DFT results

crystal, space group, case, method, computed largest eigenvalue gap in the neighborhood of the Fermi level [eV], computed occupied-unoccupied gap [eV]
Pb₇S₅Se₂, No. 2, "neutral selenium-site vacancy (V_Se), 28-site supercell", LDA, 0.299, 0.299
natisite-type Na₂TiGeO₅, -, -, HISS, 6.382, 6.382